DFT results

r2SCAN+rVV10 run on initially bare Si0.5Ge0.5(100), with buckled dimers (p(2×2)), after adsorbing 3.3 HF per nm², in-plane supercell area: 1.23 nm2 (remark: from a provisional projection; one random arrangement of the alloy) finished: mean F-Si ICOHP (added F bonded to 1 Si) = -8.07 eV, mean F-Si bond order ICOBI (added F bonded to 1 Si) = 0.66
r2SCAN+rVV10 run on rearranged form of amorphous Si3N4 with F and NH, after replacing 0.9 N per nm² by 3 F each, in-plane supercell area: 1.16 nm2 (remark: from a provisional projection; one patch of a glass that a learned potential made) finished: mean F-Si ICOHP (added F bonded to 1 Si) = -8.67 eV, mean F-Si bond order ICOBI (added F bonded to 1 Si) = 0.64
r2SCAN+rVV10 run on Si(110):H with one H on every top-layer Si atom, after uptake of 3.2 HF per nm², in-plane supercell area: 1.25 nm2 (remark: a rebuilt layer, which a real surface needn't reach; from a provisional projection) finished: mean F-Si ICOHP (added F bonded to 1 Si) = -8.48 eV, mean F-Si bond order ICOBI (added F bonded to 1 Si) = 0.67
r2SCAN+rVV10 run on reorganized amorphous SiO2 surface with free OH sites after HF adsorption to a coverage of 4.1 nm⁻², in-plane supercell area: 1.45 nm2 (remark: a rebuilt layer, which a real surface needn't reach; from a provisional projection; one patch of a glass that a learned potential made) finished: mean F-Si ICOHP (added F bonded to 1 Si) = -8.94 eV, mean F-Si bond order ICOBI (added F bonded to 1 Si) = 0.66